{"compound": "am-InGaZnO4", "system": "O atom (bonded to 1 In and 3 Zn; 2.71 Å from the defect) at an O vacancy holding one H (charge +1; as H on metal; the missing O was bonded to 2 Ga and 1 Zn; nearest metals Zn at 2.2 Å, Ga at 2.2 Å, Ga at 2.4 Å, Zn at 2.8 Å and Ga at 3.2 Å)", "method": "r2SCAN", "remark": "such values missed their lab check; a learned potential made the glass", "quadrupole coupling C_Q of ¹⁷O [MHz]": -2.86, "field-gradient asymmetry η": 0.62}
{"compound": "amorphous In-Ga-Zn-O (In:Ga:Zn = 1:4:1)", "system": "O atom (bonded to 3 Ga; 3.80 Å from the defect) at an O vacancy (charge +2; the missing O was bonded to 1 In and 2 Ga; nearest metals Ga at 1.7 Å, Ga at 2.1 Å, In at 2.8 Å, Zn at 3.0 Å and Ga at 3.4 Å)", "method": "HSE06 on r2SCAN geometries", "remark": "such values missed their lab check; a learned potential made the glass", "quadrupole coupling C_Q of ¹⁷O [MHz]": 6.56}
{"compound": "amorphous In-Ga-Zn-O (In:Ga:Zn = 3:1:2)", "system": "O atom (bonded to 2 In and 1 Ga; 3.80 Å from the defect) at an O vacancy holding one H (charge -1; as H on metal; the missing O was bonded to 2 In and 2 Zn; nearest metals In at 1.3 Å, In at 1.7 Å, In at 2.8 Å, Zn at 3.8 Å and Ga at 3.8 Å)", "method": "LAK on r2SCAN geometries", "remark": "such values missed their lab check; a learned potential made the glass; metals trap two of the electrons, and in HSE06 such forms are almost never as stable as charge +1", "quadrupole coupling C_Q of ¹⁷O [MHz]": 4.45}
{"compound": "amorphous In-Ga-Zn-O (In:Ga:Zn = 4:2:3)", "system": "O atom (bonded to 1 In and 2 Ga at 1.85 to 2.19 Å), quenched structure 5, no defects", "method": "r2SCAN", "remark": "such values missed their lab check; a learned potential made the glass", "quadrupole coupling C_Q of ¹⁷O [MHz]": 4.77, "field-gradient asymmetry η": 0.20}
{"compound": "amorphous In-Ga-Zn-O (In:Ga:Zn = 4:1:1)", "system": "O atom (bonded to 2 In, 1 Ga and 1 Zn; 2.74 Å from the defect) at an O vacancy holding two H (charge +2; as one H on metal and a hydroxyl; the missing O was bonded to 3 In and 1 Ga; nearest metals In at 2.2 Å, In at 2.2 Å, In at 2.3 Å, Ga at 2.4 Å and In at 3.1 Å)", "method": "r2SCAN", "remark": "such values missed their lab check; a learned potential made the glass", "quadrupole coupling C_Q of ¹⁷O [MHz]": -2.89, "field-gradient asymmetry η": 0.34}
{"compound": "amorphous indium-zinc oxide (1:3 In:Zn)", "system": "O atom (bonded to 4 Zn at 1.99 to 2.13 Å), quenched structure 1, no defects", "method": "LAK on r2SCAN geometries", "remark": "such values missed their lab check; a learned potential made the glass; the sign means little, as η is near 1", "quadrupole coupling C_Q of ¹⁷O [MHz]": -2.57}
{"compound": "amorphous gallium-zinc oxide (5:1 Ga:Zn)", "system": "O atom (bonded to 3 Ga and 1 Zn; 1.98 Å from the defect) at an O vacancy holding one H (charge +1; as H on metal; the missing O was bonded to 3 Ga; nearest metals Ga at 1.8 Å, Ga at 2.0 Å, Ga at 2.0 Å, Zn at 3.2 Å and Ga at 3.4 Å)", "method": "HSE06 on r2SCAN geometries", "remark": "such values missed their lab check; a learned potential made the glass; includes a lasting rearrangement of the glass", "quadrupole coupling C_Q of ¹⁷O [MHz]": 2.09}
{"compound": "amorphous In-Ga-Zn-O (In:Ga:Zn = 1:1:4)", "system": "O atom (bonded to 3 Zn; to 4 Zn without the defect; 2.97 Å from the defect) at an O vacancy holding one H (charge +1; as H on metal; the missing O was bonded to 1 Ga and 3 Zn; nearest metals Ga at 1.7 Å, Zn at 1.9 Å, Zn at 2.5 Å, Zn at 2.6 Å and Zn at 3.2 Å)", "method": "HSE06 on r2SCAN geometries", "remark": "such values missed their lab check; a learned potential made the glass; includes a lasting rearrangement of the glass", "quadrupole coupling C_Q of ¹⁷O [MHz]": 4.30}